Computed values

- interstitial hydrogen in amorphous indium gallium magnesium oxide (In:Ga:Mg = 1:1:1), 18 sampled electron trap sites, E_F at the CBM: DFT (r2SCAN) (remark: a learned potential made the glass; not checked against measurements) proportion of sites with a stable charge of +1 100 %
- interstitial H in amorphous In-Sn oxide (In:Sn = 9:1), 18 sampled sites that can trap electrons, Fermi level at the conduction band minimum: HISS (remark: a learned potential made the glass; not checked against measurements) proportion of sites with a stable charge of +1 100 %
- H interstitial in amorphous Sn-Zn-O (Sn:Zn = 1:2), 15 sampled electron trap sites, E_F at the CBM: HSE06 (relaxed in HSE06) (remark: a learned potential made the glass; not checked against measurements) proportion of sites with a stable charge of +1 100 %